Calculated properties

Compound  Symmetry  Theory  Remark  Formation energy per atom [eV atom⁻¹]
trigonal ordered SnS1.5Se0.5  P3m1  r2SCAN+rVV10  doubtful: it includes the strain energy of another functional's geometry  -0.55
orthorhombic strontium nickel oxide (SrNi2O4)  Pnma  PBE+U  -  -1.59